[DD-RSH-CAM] Y3O4Br in Cmcm, No. 63, bromine vacancy (V_Br) (remark: further charges may be stable): transition level ε(+1/0) measured from the VBM = 5.22 eV, transition level ε(+1/0) measured down from the CBM = 1.97 eV, transition level ε(0/-1) measured from the VBM = 5.99 eV, transition level ε(0/-1) measured down from the CBM = 1.20 eV
[r2SCAN with HSE06 band edges] YSc3Se6 in P2_1/m, No. 11, scandium vacancy (V_Sc), site 2e at 0.17 0.25 0.6 (remark: further charges may be stable): number of unpaired electrons (q = +1) = 0.00, number of unpaired electrons (q = -2) = 1, number of unpaired electrons (q = -3) = 0.00